Computed values

| Crystal | Case | Theory | Remark | Reaction energy per added molecule (on going from 3.49 to 5.23 per nm², negative if favourable) [eV] |
|---|---|---|---|---|
| bare rutile TiO2(110) | ordered monolayer of the carboxylic acid C3H6O2 (R-COOH → RCOO* + H*, R = ethyl, H* on a surface anion) | BEEF-vdW on rev-vdW-DF2 geometries | not checked against measurements; sensitive to the slab's thickness; a small difference, which magnifies errors; at one density or more, not every molecule is bonded to the surface; at one density or more, protons moved, so the layer isn't quite the equation's product | -0.8 |